Formula	Symmetry	System	Method	Result	measured
tetragonal strontium magnesium tungstate	-	under uniaxial strain of -0.5% in the [001] direction	LDA	lattice parameter a 5.505 Å; lattice constant c 7.863 Å; volumetric mass density 6.681 g/cm^3; average distance from each atom to its closest neighbor 2.052 Å; min. O–1NN distance 1.914 Å; longest O bond length in the first coordination shell 2.030 Å	unstrained Sr2MgWO6 (tetragonal perovskite, I4/m): a = 5.588 Å (298 K)
tetragonal OPb<sub>5</sub>S<sub>4</sub>	I4/mmm	-	GGA-PBEsol	lattice parameter a 4.101 Å; lattice constant c 28.60 Å; volumetric mass density 8.150 g/cm^3; average distance from each atom to its closest neighbor 2.770 Å	-
BAlN2	P-4m2	-	GGA-PBEsol	lattice parameter a 2.796 Å; lattice constant c 4.126 Å; volumetric mass density 3.389 g/cm^3; average distance from each atom to its closest neighbor 1.693 Å	-
trigonal CdMg<sub>3</sub>Se<sub>6</sub>Zn<sub>2</sub>	P3m1	-	r²SCAN	lattice parameter a 4.156 Å; lattice constant c 20.44 Å; volumetric mass density 4.289 g/cm^3; average distance from each atom to its closest neighbor 2.520 Å	-
orthorhombic MnNi<sub>2</sub>Pt	Pmm2	-	GGA-PBE	lattice parameter a 3.681 Å; b-axis lattice constant 3.739 Å; lattice constant c 7.385 Å; volumetric mass density 12.01 g/cm^3; average distance from each atom to its closest neighbor 2.556 Å; min. Pt–1NN distance 2.596 Å	-
monoclinic AsBi<sub>4</sub>IO<sub>4</sub>	C2/m	-	r²SCAN	lattice parameter a 13.02 Å; b-axis lattice constant 3.916 Å; lattice constant c 8.253 Å; volumetric mass density 8.984 g/cm^3; average distance from each atom to its closest neighbor 2.423 Å; angle β between the conventional lattice vectors a and c 104.6 degrees	-
hexagonal erbium disilicide	-	under uniaxial strain of -2% in the [0001] direction	GGA-PBEsol	lattice parameter a 4.037 Å; lattice constant c 3.727 Å; volumetric mass density 7.052 g/cm^3; average distance from each atom to its closest neighbor 2.549 Å; min. Si–1NN distance 2.331 Å; longest Si bond length in the first coordination shell 2.331 Å	unstrained ErSi2 (P6/mmm): density 7.257 g/cm³ (X-ray); unstrained ErSi2 (hexagonal, P6/mmm): a = 3.78 Å
CeHf3Si4	Pm	-0.5% uniaxial strain along [100]	r²SCAN	lattice parameter a 5.339 Å; b-axis lattice constant 3.810 Å; lattice constant c 7.204 Å; volumetric mass density 8.931 g/cm^3; average distance from each atom to its closest neighbor 2.612 Å; min. Ce–1NN distance 2.821 Å	-